* pristine TiN(100), surface Ti atom (bonded to 5 N, and to N of the adsorbate; 0.2 Å above the adsorbate-free surface's top heavy atom) beside the adsorbed product of the step SiH2(NHtBu)2 → SiH2(NHtBu)* + NHtBu*, surface concentration Γ = 0.86 nm⁻²: PBEsol ΔSCF on r2SCAN+rVV10 geometries (remark: its lab check passed, but had no case like this; the program warned about the relaxation's electronic state; the product may have lower forms) binding energy offset of the titanium 2p3/2 photoemission peak from the substrate's own peak 0.43 eV
* zero-bias junction of FE HfO₂(001) (Pca2_1) with Ti-terminated TiN(111) on both sides, 8 cation planes thick, rock-salt TiN strained to fit the film, abrupt single-domain model, polarization counted from cubic fluorite, with 1/2 O added for each outermost cation at its top interface, polarized toward the top interface: PBEsol with a finer k-mesh on r2SCAN+rVV10 geometries (remark: not checked against measurements; includes any change in the interface's reconstruction) energy relative to the stoichiometric interface (O₂ reference at 0 K, uncorrected) -5.41 eV per O added
* the aqueous cleavage of the Si-O bond of Si(OH)3-OPO(OH)2 (a cluster model of phosphosilicate glass) by water (helped by NH3), 3 further explicit waters, etchant at 1 mol/L, associative path: LC-ωPBE-D3(BJ)/SMD//B3LYP-D4 (remark: this method missed its lab check; in ωB97M-V/SMD it lies below a neighboring minimum, so is no barrier from that side) ΔG‡(TS2) with respect to the separated reactants for Si–O bond scission at 25 °C -19.6 kJ mol⁻¹
* a-In–Ga–Zn–O with cation ratio In:Ga:Zn = 2:3:1, O atom (bonded to 3 In and 1 Ga; 2.96 Å from the defect) at an O vacancy (charge +2; the missing O was bonded to 2 In and 2 Ga; nearest metals Ga at 2.4 Å, In at 2.5 Å, Ga at 2.6 Å, In at 2.9 Å and In at 3.6 Å): HSE06 on r2SCAN geometries (remark: such values missed their lab check; a learned potential made the glass) C_Q (e²qQ/h) of ¹⁷O 3.48 MHz
* bixbyite diindium trioxide (Ia-3), complex formed by N incorporated on the O sublattice and Ti incorporated on the In sublattice (N_O–Ti_In), charge 0, C1 symmetry, local vibrational mode: the highest of 3, mainly a stretch of Ti-N: r2SCAN (remark: the structure may be metastable in r2SCAN) fractional contribution of the defect's nitrogen atom to the kinetic energy of the mode 0.76, squared amplitude of the normalized mass-weighted eigenvector on a Ti atom 1.85 Å from the defect N 0.09, normalized kinetic energy distribution (KED) weight in the mode for a neighboring O atom 2.73 Å away from the defect's N 0.03, displacement angle θ relative to ⟨111⟩ (defect N) 15 deg
* O vacancy with 2 added H atoms near the amorphous SiO₂/amorphous InGaZnO₄ interface, 6.3 Å into the a-InGaZnO₄ from interface 2: r2SCAN (remark: one site in one model; an unsure charge correction; a lower structure may be missing; the passivant doesn't stay bonded at the defect; includes a wider rearrangement of the stack; its depth differs with its charge; not checked against measurements) binding energy (positive if bound) relative to 2 separate atoms of interstitial H 6.0 Å into the amorphous InGaZnO₄, Fermi level at the VBM of amorphous InGaZnO₄ -0.27 eV, binding energy, positive = bound, referenced to 2 separate H interstitial atoms 6.0 Å into the amorphous InGaZnO₄, at EF = E_mid(a-InGaZnO₄) -0.27 eV, E_bind (>0 if bound) with respect to 2 separate H_i at 6.0 Å inside a-InGaZnO₄, EF at the a-InGaZnO₄ conduction-band minimum -0.27 eV
* Si(100)-(2×1):H,OH with one of each on every dimer and all OH along the same edge of the row, surface O atom (bonded to H and Si, and to Ga of the adsorbate; 0.1 Å below the adsorbate-free surface's top heavy atom) beside the adsorbed product of the step O-H* + GaMe3 → O-GaMe2* + CH4, surface concentration Γ = 0.85 nm⁻²: r2SCAN ΔSCF on r2SCAN+rVV10 geometries (remark: its lab check passed, but had no case like this; the surface is metastable, as it has a lower form; the product may have lower forms) O 1s BE (vs. E_vac of the adsorbate-free surface, one-point calibration to experiment) 537.40 eV
* C (Fd-3m), Be on C's site next to interstitial H, charge 0, Cs symmetry: RPBE at r2SCAN's lattice (remark: may depend on the cell's size and k-points) length of the defect's H-C bond 1.117 angstrom, length of the defect's Be-H bond 1.240 angstrom
* freestanding (100)-oriented ZrO₂ thin film 6 cation layers thick, cut from the ferroelectric orthorhombic Pca2_1 phase, polar axis c, 1×2 cell, bare, doped with 1 Nb for Zr and 1 N for O per 51 Å² cell, dopants in the middle layers: one-shot HSE06 on r2SCAN+rVV10 orbitals and geometries (remark: not checked against measurements; the doped film is only metastable) Nb solution energy with monoclinic NbON as source and monoclinic ZrO₂ as sink 0.509 eV per Nb
* amorphous SiO₂ surface with 4.1 OH groups per nm², band of the C-C stretch of CH3 bonded to C (mixed with the N-C stretch of CH2 bonded to C and N; the lower in wavenumber of 2 such; one mode per cell) at the reacting site before the step O-H* + (O)2Hf(NEtMe)2* → (O)3Hf(NEtMe)* + HNEtMe (earlier: Hf(NEtMe)4 binds at O-H and loses NEtMe as HNEtMe, then the grafted group loses NEtMe as HNEtMe to another O-H), cell area 1.5 nm²: rev-vdW-DF2 (remark: not checked against measurements; one small patch, and a learned potential made the glass) per-cell infrared absorption intensity for light polarized normal to the surface 0.2 km/mol
* amorphous In-Ga-Zn oxide (In:Ga:Zn = 3:1:1), O atom (bonded to 2 In and 1 Ga; 3.23 Å from the defect) at interstitial H (charge -1; as H on metal; nearest metals In at 1.9 Å, In at 2.2 Å, Ga at 2.8 Å, Zn at 2.9 Å and In at 2.9 Å): r2SCAN (remark: such values missed their lab check; a learned potential made the glass; usually not the lowest form at this charge) C_Q (e²qQ/h) of ¹⁷O -5.22 MHz, electric field gradient asymmetry parameter 0.28
* adsorbate-free Cu(110), band of the Mo-O stretch of O bonded to two Cu and Mo (one mode per cell) at the reacting site after the step MoO2Cl2 → MoO2Cl* + Cl*, cell area 1.1 nm²: r2SCAN+rVV10 (remark: such values missed their lab check in r2SCAN+rVV10; the product may have lower forms) harmonic frequency 735 cm^-1
* gallium monoarsenide, complex formed by Be incorporated on the Ga sublattice and Si incorporated on the Ga sublattice (Be_Ga–Si_Ga), charge 0, atom: Si with 4 As at 2.39 to 2.41 Å, part of the defect: HSE06 ΔSCF on r2SCAN geometries (remark: such values missed their lab check; one k-point can split like atoms by about 0.3 eV; the frozen core may make Si's shifts 10 to 20% too large) Si 2p binding energy minus that of silicon substituting for gallium in charge state +1 -0.27 eV
* Ge(GeH₃)(OH)F-GeH₃ + HO₂⁻ reaction (aqueous Ge-Ge oxidation, cluster model of Ge), 3 additional explicit water molecules, 1 M etchant, stepwise oxidation: ωB97M-V/C-PCM//B3LYP-D4 (remark: this method missed its lab check) G(reactant complex) − G(separated reactants) at 25 °C -9.2 kJ mol⁻¹, relative Gibbs energy of TS1 (Ge-O formation, 25 °C, separated reactants taken as zero) 19.6 kJ mol⁻¹, ΔG(INT) vs. separated reactants (adduct, 25 °C) -33.0 kJ mol⁻¹, free energy of the product complex with respect to the isolated reactants at 25 °C -406.8 kJ mol⁻¹
* clean GaN(10-10), ordered monolayer of the alcohol C10H5F17O (R-OH → RO* + H*, R = 1H,1H,2H,2H-perfluorodecyl, H* on a surface anion), molecules packed at 2.43 per nm², 2 to a cell: rev-vdW-DF2 (remark: this kind of calculation missed its lab check; such changes were mostly too negative) ΔWF upon coating (vacuum-level offset, band bending not included) -0.10 eV
* the reaction acac* → CH3CCHC(CH3)O* + O* on Co/Si-terminated CoSi2(110), acac: acetylacetonate: rev-vdW-DF2 (remark: not checked against measurements) reaction energy with each species adsorbed separately -1.22 eV